When CuPt6Ni [#12] is calculated with DFT (r2SCAN), the N(EF) including spin-orbit coupling is 1.10 per eV per atom and the SOC-corrected cohesive energy is 4.99 eV atom⁻¹.
We ran DFT (r2SCAN) on PtCo2 [#63] and found that its N(EF) including spin-orbit coupling is 0.58 per eV per atom and its SOC-corrected cohesive energy is 4.88 eV atom⁻¹.
We ran DFT (r2SCAN) on GaAu5Ca [#119] and found that its N(EF) including spin-orbit coupling is 0.33 per eV per atom.
We ran DFT (r2SCAN) on IrCoMnSi [#216] and found that its N(EF) including spin-orbit coupling is 0.23 per eV per atom and its SOC-corrected cohesive energy is 5.28 eV atom⁻¹.